HSE12s run on cubic thallium hexachloroplatinate (Fm-3m) finished: calculated band gap = 3.14 eV
HSE03 run on Pd6MgIn (Cmmm) finished: calculated band gap = 0.00 eV
r2SCAN run on LiCdInTeSe2 (P1) finished: calculated band gap = 1.59 eV
r2SCAN+D3(BJ) run on CsRbNa4AsP (C2) finished: calculated band gap = 0.56 eV
r2SCAN run on cubic VGe (P213), (001) surface plane, 7.2 Å film finished: calculated band gap = 0.00 eV
HISS run on tetragonal Sc2In3 (P4/m), (100) surface plane, 10.6 Å film finished: calculated band gap = 0.00 eV
r2SCAN+rVV10 run on tetragonal RuPtNiAl3 (P4mm), (110) surface plane, 4.3 Å film finished: calculated band gap = 0.00 eV
HSE06 run on tetragonal CaPd2PAs (I4mm) finished: calculated band gap = 0.00 eV
r2SCAN run on tetragonal Pd4Ag3 (I4/mmm), (001) surface plane, 14.0 Å film finished: calculated band gap = 0.00 eV
HSE06 run on SrPdNiAl5 (Imm2) finished: calculated band gap = 0.00 eV
HSE12s run on tetragonal VAgAl2 (P4/mmm), (110) surface plane, 9.7 Å film finished: calculated band gap = 0.00 eV
mBJ run on tetragonal MgHgPbSiP4 (I-4) finished: calculated band gap = 1.26 eV
PBEsol0 run on triclinic Rb2Cd2OSeS (P-1) finished: calculated band gap = 3.09 eV
OFR2 run on rhombohedral Y2InP (R-3m) finished: calculated band gap = 0.00 eV
PBEsol run on tetragonal Ge4Si (I41/amd), (001) surface plane, 14.0 Å film, hydrogen-capped finished: calculated band gap = 0.80 eV [experiment: bulk Ge0.8Si0.2 (alloy, Fd-3m): band gap = 0.86 eV (single crystal)]
HSE06 run on hexagonal Co2Sn3 (P63/mmc) finished: calculated band gap = 0.00 eV